Computed values

formula, symmetry, theory, theoretical band gap [eV]
triclinic Sr₈Ti₇O₂₄, P-1, r²SCAN+U, 1.77